BiIrSb (P21/c, #14), (100) slab, t_film = 18.3 Å by HSE06 -> calculated band gap 0.0 eV
NbMo3Se8 (P-6m2), P substituting for Se (site 2 of 4), 1 in 24 by r²SCAN+D3(BJ) -> lattice constant a 3.343 Å, lattice constant c 25.65 Å, mean distance from the doped site to its 3 nearest neighbours 2.398 Å, change in volume per atom -0.700 %